Crystal  Symmetry  System  Functional  Result
Rb2ZrCl2I4  C2/m  +0.5% biaxial strain in the (001) plane  DFT (r2SCAN)  min. optical phonon freq. at Γ (imag. as negative) 10.03 cm^-1
YScInN3  P3m1  -1.5% biaxial strain in the (10-10) plane  DFT (r2SCAN)  min. optical phonon freq. at Γ (imag. as negative) 109.1 cm^-1; directionally averaged lattice thermal conductivity κ_L at room temperature 12.01 W/mK; lattice thermal conductivity perpendicular to the c axis at room temperature 13.27 W/mK; κ_L,c(300 K) 9.502 W/mK; average lattice thermal conductivity of the isotopically pure crystal at room temperature 12.02 W/mK